Formula & Space group & Functional & Result \\
\hline
Eu$_2$ScSbO$_6$ & Fm-3m & r2SCAN+U & Curie point 6.6 K; mean-field ordering temperature 8.1 K; T$_{CW}$ 8.1 K; energy width of the spin-wave spectrum 0.80 meV; D$_{sw}$ 2.2 meV Å²; exchange stiffness A 0.09 pJ/m \\
Ti$_{2}$Te$_{3}$ & R$\bar{3}$ & r²SCAN & Curie point 87 K; mean-field ordering temperature 134 K; T$_{CW}$ 123 K \\
CuCo5Te8 & F-43m & r²SCAN & Curie point 190 K; mean-field ordering temperature 223 K; T$_{CW}$ 223 K; energy width of the spin-wave spectrum 68 meV; D$_{sw}$ 713 meV Å²; exchange stiffness A 1.8 pJ/m \\
PdTiP & Pnma & r²SCAN & Curie point 138 K; D$_{sw}$ 138 meV Å²; exchange stiffness A 1.0 pJ/m \\
Tl2AgMnCl6 & I4/m & r²SCAN & Curie point 413 K; D$_{sw}$ 660 meV Å²; exchange stiffness A 4.3 pJ/m \\
Ti6FeS2 & P-62m & r²SCAN & Curie point 178 K \\
Tc$_{2}$Ra$_{3}$O$_{9}$ & R$\bar{3}$m & r²SCAN & Curie point 193 K \\
KEuVO4 & Cmcm & r2SCAN+U & Curie point 4.4 K; mean-field ordering temperature 5.7 K; T$_{CW}$ 5.7 K; energy width of the spin-wave spectrum 0.66 meV; D$_{sw}$ 2.0 meV Å²; exchange stiffness A 0.05 pJ/m \\
Ag3TcBr2Cl6 & C2/m & r²SCAN & Curie point 130 K; mean-field ordering temperature 185 K; T$_{CW}$ 185 K \\
CoMnSrP$_{2}$ & I$\bar{4}$m2 & r²SCAN & Curie point 622 K; mean-field ordering temperature 1190 K; T$_{CW}$ -1520 K; energy width of the spin-wave spectrum 576 meV; D$_{sw}$ 602 meV Å²; exchange stiffness A 5.3 pJ/m \\
Ba2CaRuO6 & Fm-3m & r²SCAN & Curie point 85 K \\
IrPd5 & Cmmm & r²SCAN & Curie point 99 K; mean-field ordering temperature 138 K; T$_{CW}$ 83 K \\
Pt$_{6}$Rh$_{2}$V & C2/m & r²SCAN & Curie point 166 K; mean-field ordering temperature 183 K; T$_{CW}$ 183 K; energy width of the spin-wave spectrum 135 meV; D$_{sw}$ 835 meV Å²; exchange stiffness A 3.2 pJ/m \\
MnZrGe & P$\bar{6}$2m & r²SCAN & Curie point 466 K; mean-field ordering temperature 749 K; T$_{CW}$ 749 K; energy width of the spin-wave spectrum 269 meV; D$_{sw}$ 494 meV Å²; exchange stiffness A 11 pJ/m \\
CuMnZr$_{6}$ & I4/mmm & r²SCAN & Curie point 284 K; mean-field ordering temperature 364 K; T$_{CW}$ 364 K; energy width of the spin-wave spectrum 126 meV; D$_{sw}$ 504 meV Å²; exchange stiffness A 2.8 pJ/m \\
TaBa$_{4}$As$_{4}$ & P4$_{2}$/nmc & r²SCAN & Curie point 81 K; mean-field ordering temperature 96 K; T$_{CW}$ 96 K; energy width of the spin-wave spectrum 61 meV; D$_{sw}$ 660 meV Å²; exchange stiffness A 0.83 pJ/m \\
EuMg2OsH8 & P-3m1 & r2SCAN+U & Curie point 2.8 K; D$_{sw}$ 1.3 meV Å² \\
Pt$_{12}$VY$_{3}$ & P4/mmm & r²SCAN & Curie point 66 K; mean-field ordering temperature 167 K; T$_{CW}$ 167 K; energy width of the spin-wave spectrum 207 meV \\
In$_{3}$Pd$_{12}$Mo & P4/mmm & r²SCAN & Curie point 89 K \\
MnTl$_{2}$Br$_{5}$ & P4/mmm & r²SCAN & Curie point 244 K; mean-field ordering temperature 421 K; T$_{CW}$ 421 K; D$_{sw}$ 208 meV Å²; exchange stiffness A 1.3 pJ/m \\
RuCoMn$_{4}$ & Cmmm & r²SCAN & Curie point 1140 K; mean-field ordering temperature 1530 K; T$_{CW}$ -1160 K \\
RhCuAgO$_{4}$ & Imma & r²SCAN & Curie point 161 K; D$_{sw}$ 608 meV Å²; exchange stiffness A 2.8 pJ/m \\
Zr5MnAs3 & P63/mcm & r²SCAN & Curie point 152 K; mean-field ordering temperature 193 K; T$_{CW}$ 193 K; energy width of the spin-wave spectrum 94 meV; D$_{sw}$ 762 meV Å²; exchange stiffness A 3.5 pJ/m \\
CuPt$_{4}$Pd & P4/mmm & r²SCAN & Curie point 168 K; mean-field ordering temperature 214 K; T$_{CW}$ 207 K \\